First-principles data

With ωB97M-V/SMD//B3LYP-D4 with no outer waters, we obtain for the aqueous equilibrium [TiF3(H2O)3]⁺ + F⁻ ⇌ [TiF4(H2O)2] + H2O (remark: this method missed its lab check; the method's mean absolute error on like measurements is 8.1 log units) a log10 of the complex formation constant at 25 °C of 25.9 and a Δ_rG° at 25 °C of -148.0 kJ/mol.
With r2SCAN meta-GGA, we obtain for 0.781 at.% B-substituted Ge (Fd-3m, impurity density 3.4×10²⁰ cm⁻³) (non-SOC calculation, ordered array of neutral impurities, host at its undoped r2SCAN lattice constants, conduction band edge defined at L) (remark: not checked against measurements) a Γ-valley offset from the conduction band edge in the undoped material of -0.062 eV, a doping-induced shift of the Γ valley relative to the conduction band edge of -0.002 eV, an undoped-host conduction valley offset from the CBM at 0.81 along Γ→X of 0.346 eV and a doped-minus-undoped energy of the conduction valley at fraction 0.81 along Γ–X, each referenced to its own band edge of 0.007 eV.
With PBE0-D3(BJ)//ωB97X-D3(BJ), we obtain for RhCl(PF3)2 + HCl → RhHCl2(PF3)2 (gas phase, oxidative addition) (remark: the same calculation in ωB97M-V missed its lab check on activation energies) a singlet TS enthalpy relative to isolated reactants (T = 298 K) of -21.8 kJ/mol.
Calculations on Sc_{Al} in α-Al2O3 [R-3c, #167] (neutral defect, directionally averaged) with HSE06 (partly with r²SCAN force constants) + T-matrix and Boltzmann transport (remark: the same calculation in r2SCAN missed its lab check) yield a defect density required to reduce the lattice thermal conductivity by 10% at 300 K of 8.5e+19 cm⁻³.